With DFT (r2SCAN), we obtain for InNa$_{2}$F$_{5}$ in No. 63 an elastic constant C$_{11}$ of 103 GPa, an elastic constant C$_{12}$ of 27.4 GPa, an elastic constant C$_{13}$ of 26.9 GPa, an elastic constant C$_{22}$ of 55.0 GPa, an elastic constant C$_{23}$ of 22.2 GPa and an elastic constant C$_{33}$ of 68.3 GPa.
Calculations on NbMn2Ni9 in P4/mmm with DFT (r2SCAN) yield an elastic constant C$_{11}$ of 287 GPa, an elastic constant C$_{12}$ of 157 GPa, an elastic constant C$_{13}$ of 157 GPa, an elastic constant C$_{33}$ of 276 GPa, an elastic constant C$_{44}$ of 136 GPa and an elastic constant C$_{66}$ of 135 GPa.
Calculations on BaTe$_{4}$O$_{9}$ in No. 15 with DFT (r2SCAN) yield an elastic constant C$_{46}$ of 1.8 GPa.
With r2SCAN+rVV10, we obtain for C$_{3}$H$_{6}$AuIN$_{2}$S in No. 14 an elastic constant C$_{46}$ of 2.6 GPa.
Calculations on Cr3Ti3Nb2O16 in P1 with r2SCAN+U yield an elastic constant C$_{45}$ of 1.4 GPa, an elastic constant C$_{46}$ of 1.6 GPa and an elastic constant C$_{56}$ of 1.0 GPa.
Calculations on LiCuVO4 in Imma with DFT (r2SCAN) yield an elastic constant C$_{11}$ of 223 GPa, an elastic constant C$_{12}$ of 80.1 GPa, an elastic constant C$_{13}$ of 71.9 GPa, an elastic constant C$_{22}$ of 266 GPa, an elastic constant C$_{23}$ of 76.4 GPa and an elastic constant C$_{33}$ of 95.6 GPa.
With DFT (r2SCAN), we obtain for Ta3V2B6 in Cmmm an elastic constant C$_{44}$ of 240 GPa, an elastic constant C$_{55}$ of 278 GPa and an elastic constant C$_{66}$ of 221 GPa.
With r2SCAN+rVV10, we obtain for zinc diazide (Zn(N$_{3}$)$_{2}$) in No. 14 an elastic constant C$_{44}$ of 19.8 GPa, an elastic constant C$_{55}$ of 11.4 GPa, an elastic constant C$_{66}$ of 8.9 GPa, an elastic constant C$_{15}$ of 2.8 GPa, an elastic constant C$_{25}$ of 0.7 GPa and an elastic constant C$_{35}$ of 5.4 GPa.